Calculated properties

Q: What does DD-r2SCAN give for the As_O defect in quartz (SiO₂) [P3₂21, trigonal] (net spin 1 μB at charge +2 and 0 μB at charge +1, in a metastable form at charge +2) (remark: the spin is unsure; a lower electronic state was found; one vibration describes it poorly; a lower state was found; such values missed their lab check)?
A: The S (q = +2, from the q = +1 geometry) is 66, the effective vibrational energy ħΩ of the charge +2 state along the +2/+1 configuration coordinate is 21 meV, the S (q = +1, from the q = +2 geometry) is 120, the effective vibrational energy ħΩ of the charge +1 state along the +2/+1 configuration coordinate is 13 meV, the PL band width W(0 K) for electron capture by the +2 state is 0.55 eV and the spectral width of the emission at T = 0 K (h⁺ capture, initial q = +1) is 0.50 eV.

Task: estimate the DD-r2SCAN result for the Ag_Ga defect in InGaZnO₄ [P2/m, monoclinic] (with its cations ordered, in its lowest form at each charge) (remark: not checked against measurements).
Answer: transition level ε(+1/0) measured from the VBM 0.85 eV, pressure coefficient of the (+1/0) charge transition level with respect to the valence band edge -18 meV/GPa and d[EC − ε(+1/0)]/dP 41 meV/GPa